Calculated properties

| Formula | Case | Theory | Remark | Result |
|---|---|---|---|---|
| SiH₃SiH₂SiH₂(ads) → SiH₂SiH₂(ads) + SiH₃(ads) on PtSi(011) with Si termination, axes b < a < c | - | rev-vdW-DF2 | not checked against measurements | ΔE_rxn (species adsorbed separately) -1.35 eV |
| clean Cu(111) | reaction HfCp(NMe2)3 → C11H22HfN3* + H* (by C-H scission; HfCp(NMe2)3 = (cyclopentadienyl)tris(dimethylamido)hafnium) at a full inhibitor layer of methanethiol (bound by MeSH → CH3S* + ½ H2; 6.1 per nm²), 1.48 nm² supercell | optB88-vdW//r²SCAN+rVV10 | not checked against measurements; other bonds change too; the inhibitors move aside, over an unknown barrier | adsorbed-product state energy with respect to the isolated reactants 0.46 eV |
| bare Ru(0001) | reaction [C5H6O2]H* + HfCpCl3 → [C5H6O2]Hf(C5H5)Cl2* + HCl (HfCpCl3 = trichloro(cyclopentadienyl)hafnium) at a full inhibitor layer of acetylacetone (enol) (bound by Hacac → C5H7O2* + ½ H2; 2.5 per nm²), 1.57 nm² cell | optB88-vdW//r²SCAN+rVV10 | not checked against measurements | reaction energy from the separated reactants to the separated products 0.15 eV |
| CH₂CHC* dissociation to CH₂* + CHC* on Si-precovered CoSi(100) (Co/Si termination, 15.4 Si adatoms nm⁻²) | surface cell area 1.17 nm² | r²SCAN+rVV10//rev-vdW-DF2 | not checked against measurements; the surface itself rearranges; the slab's lower magnetic state isn't used | ΔE_rxn (species adsorbed separately) -0.20 eV |
| clean Mo(110) | reaction [C5H14NSi]* + InMe3 → Me* + [C5H14NSi]InMe2* (InMe3 = trimethylindium) at a full inhibitor layer of (dimethylamino)trimethylsilane (bound by SiMe3(NMe2) → SiC5H14N* + ½ H2; 2.0 per nm²), 1.54 nm² supercell | rev-vdW-DF2//r²SCAN+rVV10 | not checked against measurements | adsorbed-product state energy with respect to the isolated reactants 0.30 eV |
| a-Al₂O₃ with a surface OH coverage of 7.2 per nm² | reaction Mo(CO)6 → Mo(CO)5* + CO at a full inhibitor layer of ethanol (bound by EtOH + OH* → C2H5O* + H2O; 5.4 per nm²), less one molecule per cell,, 1.11 nm² supercell | r²SCAN+rVV10 | not checked against measurements; one patch of a glass that a learned potential made; the slab has a lower form | adsorbed-product state energy with respect to the isolated reactants 1.94 eV |
| MoO(NH)* rearrangement to Mo(OH)N* over Mo/N-terminated β-Mo₂N(001) | - | rev-vdW-DF2 | this method puts whole depositions too far uphill | ΔE_rxn (species adsorbed separately) 0.81 eV |
| clean W(110) | reaction [C5H7O2]* + HfCp2Me2 → Me* + [C5H7O2]Hf(C5H5)2Me* (HfCp2Me2 = bis(cyclopentadienyl)dimethylhafnium) at a full inhibitor layer of acetylacetone (enol) (bound by Hacac → C5H7O2* + ½ H2; 2.7 per nm²), 1.48 nm² supercell | r²SCAN+rVV10 | not checked against measurements | adsorbed-product state energy with respect to the isolated reactants 0.12 eV |
| a-Si₃N₄ slab terminated by NH₂ (4.3 nm⁻²) and NH (4.3 nm⁻²) | reaction N-H* + Si(nPr)(OMe)3 → N-Si(nPr)(OMe)2* + MeOH (Si(nPr)(OMe)3 = trimethoxy(propyl)silane), 1.16 nm² supercell | optB88-vdW//r²SCAN+rVV10 | not checked against measurements; its edge-sharing tetrahedra may be unusually reactive; one patch of a glass that a learned potential made; the slab has a lower form | adsorbed-product state energy with respect to the isolated reactants -0.83 eV; reaction energy from the separated reactants to the separated products -0.25 eV; ΔE_des (gaseous product) 0.59 eV |
| cyclo[C(CHCH)CHCHCHCH]_ads → cyclo[C(CHCH)CCHCHCH]_ads + H_ads at the rhodium (211) surface | - | r²SCAN+rVV10//rev-vdW-DF2 | not checked against measurements; the slab's lower magnetic state isn't used | ΔE_rxn (species adsorbed separately) -0.25 eV |
| the reaction IrCl3* + Zn* → IrCl2* + ZnCl* on Ir(111) | - | RPBE//rev-vdW-DF2 | this method puts whole depositions too far uphill; a bond is so stretched that an adsorbate may be little more than its pieces | ΔE_rxn (species adsorbed separately) -0.93 eV |
| amorphous phase of Zn₂SiO₄ | reaction Si-O + HF → Si-F + H-O of one molecule with one Si-O bond, scission of one typical 1.61 Å bond, first shell of attacked Si: 4 O, of departing O: 1 Si + 2 Zn, O-centered angles involving this bond 130° and 139° | r²SCAN on r²SCAN+rVV10 geometries | the same calculation in r2SCAN+rVV10 missed its lab check on reaction energies; a learned potential made the glass; other bonds change too; the search is unsure in glasses with a metal; the molecule splits at another bond first; the attacked bond doesn't fully break | E(product) − E(empty glass) − E(free molecule) -0.12 eV |
| α-cristobalite SiO₂(101) with single silanols (one OH per surface Si) at 4.9 per nm² | reaction O-Hf(NEtMe)3* + NH3 → O-Hf(NH2)(NEtMe)2* + HNEtMe (co-reactant's ligand exchange; following O-H* + Hf(NEtMe)4 → O-Hf(NEtMe)3* + HNEtMe; the grafted Hf is bonded to one O and one OH of the surface), 1.63 nm² surface cell | rev-vdW-DF2//r²SCAN+rVV10 | not checked against measurements; other bonds change too | reaction energy from separated reactants to separated products -1.60 eV; pre-desorption reaction energy, from separated reactants to adsorbed products -0.56 eV |
| reaction IrCl(CO)3* + Si* → Ir(CO)3* + SiCl* on Si-terminated IrSi(011) (axes b < a < c) | - | r²SCAN+rVV10//rev-vdW-DF2 | this method puts whole depositions too far uphill | ΔE_rxn (species adsorbed separately) -0.80 eV |
| borophosphosilicate glass (BPSG) with 3 B and 2 P atoms per 14 Si atoms (Si₂₈B₆P₄O₇₅ cell) | reaction P=O + H2O → P(OH)-OH of one molecule with one P=O bond, at one 1.45 Å bond picked as typical, with the attacked P bonded to O at 1.45, O at 1.57, O at 1.57 and O at 1.58 Å, and the double bond's O to P at 1.45 Å, the 1st of 2 such | r²SCAN on r²SCAN+rVV10 geometries | the same calculation in r2SCAN+rVV10 missed its lab check on reaction energies; the glass is a bond-switching model | E(product) − E(empty glass) − E(free molecule) 0.15 eV |
| CH₃CH(CH₂)CH₃ transfer from Al(CH₃CH(CH₂)CH₃)3I* to the Al-terminated Al₃Ti(110) surface to give Al(CH₃CH(CH₂)CH₃)2I* and CH₃CH(CH₂)CH₃* | - | RPBE//rev-vdW-DF2 | this method puts whole depositions too far uphill | ΔE_rxn (species adsorbed separately) -0.17 eV |